First-principles data

CsLa8AlTi3Ta8O40 in P-1, #2 | r2SCAN | net magnetization: 0.00 Bohr magnetons per atom
Sr4Se3S in Pm-3m, #221 | r2SCAN+rVV10 | net magnetization: 0.00 Bohr magnetons per atom
AgPtO(AsO4) in C2/c, #15 | r2SCANh | net magnetization: 0.00 Bohr magnetons per atom
RbGa2AlF8 in Cmme, #67 | r2SCAN+rVV10 | net magnetization: 0.00 Bohr magnetons per atom
Lu5Pd2Cu2 in I4/mmm | r2SCAN | net magnetization: 0.00 Bohr magnetons per atom
Ni2W(CN)8 in I4/mcm | r2SCAN | net magnetization: 0.00 Bohr magnetons per atom
γ-C2S in Pnma, #62 | r2SCAN+rVV10 | net magnetization: 0.00 Bohr magnetons per atom
La11Se8S8 in P-4 | r2SCAN | net magnetization: 0.00 Bohr magnetons per atom
Hf6Mn7Cd8 in P-1, #2 | r2SCAN | net magnetization: 0.46 Bohr magnetons per atom
PtAuGaSi in Pmn21, #31 | r2SCAN | net magnetization: 0.00 Bohr magnetons per atom
Ag2ThI6 in C2/m, #12 | r2SCAN+rVV10 | net magnetization: 0.00 Bohr magnetons per atom
NiPd3Cu2In2 in Fmmm, #69 | r2SCAN | net magnetization: 0.00 Bohr magnetons per atom
CuNbMo2Se6 in P2/m, #10 | r2SCAN+rVV10 | net magnetization: 0.00 Bohr magnetons per atom
NdNiBN in P4/nmm, #129 | r2SCAN+rVV10 (remark: 4f moments left out) | net magnetization: 0.00 Bohr magnetons per atom
EuRu2P2 in I4/mmm, #139 | r2SCAN | net magnetization: 1.37 Bohr magnetons per atom
nickel digermanide (NiGe2) in Cmcm, #63 | r2SCAN | net magnetization: 0.00 Bohr magnetons per atom
MnGa3O6 in P-1, #2 | r2SCAN | net magnetization: 0.00 Bohr magnetons per atom
Sr2BiCuTi2O9 in Cc, #9 | r2SCAN | net magnetization: 0.00 Bohr magnetons per atom
Ti6Ga2Ge4C3 in C2/c | r2SCAN | net magnetization: 0.00 Bohr magnetons per atom
La6Bi8O21 in C2/m | r2SCAN | net magnetization: 0.00 Bohr magnetons per atom
Nd(NH2SO3)3·2H2O in P-1, #2 | r2SCAN+D4 (remark: 4f moments left out) | net magnetization: 0.00 Bohr magnetons per atom
Tl2SrTe2 in R-3m, #166 | rev-vdW-DF2 | net magnetization: 0.00 Bohr magnetons per atom
TiTa2O7 in Ima2, #46 | r2SCAN | net magnetization: 0.00 Bohr magnetons per atom
hexagonal GaTe in P63/mmc | r2SCAN | net magnetization: 0.00 Bohr magnetons per atom